Computed values

BiInO3 (Pna21); r²SCAN, Reuss's bound at 300 K; bulk modulus (Reuss bound) at 300 K calculated with r²SCAN 93.5 GPa
Pd5InSe2 (I4/mmm); r²SCAN; formation energy per atom -0.43 eV atom⁻¹
SrNbO3 (Pnma), bromine in an interstitial position (Br_i); r²SCAN (remark: with the framework broken); E_bind (single Br interstitial) -2.82 eV
TiRe (Pm-3m), (221) surface; r²SCAN; surface energy σ 3.14 J/m^2
Mg3Cd (P63/mmc), interstitial H; r²SCAN; E_bind (single H interstitial) -0.22 eV; V(host + one H atom) − V(host) 0.0 Å³; change in total magnetic moment of the cell on adding one H atom 0.00 μB
Na2CuP (Cmcm); r²SCAN+rVV10; bulk modulus K 39 GPa
Ba2GeAs2 (P21/c); r²SCAN+rVV10; formation energy per atom -1.11 eV atom⁻¹
Zr4Al3(10-11) surface (P6/mmm); r²SCAN; surface energy σ 2.02 J/m^2
ScNb2O6 (P21/c), (10-1) surface; r²SCAN; surface energy σ 0.97 J/m^2
Ca3Zr2O7 (Cmc21); derived from HSE06, and from the study of self-trapping (r²SCAN, with the carrier's self-interaction removed), with any spin-orbit correction; calculated band gap (including any spin-orbit correction) minus the self-trapped electron level depth 4.73 eV
CrB-type YGe(001) surface (Cmcm); r²SCAN; surface energy σ 1.11 J/m^2
Cu2BeSnTe4(100) surface (I-4); HSE06, as a correction to r²SCAN+rVV10 (remark: a learned potential puts a cut that couldn't be used 0.11 J/m² lower); IP (HSE06) 5.34 eV; EA (HSE06) 4.58 eV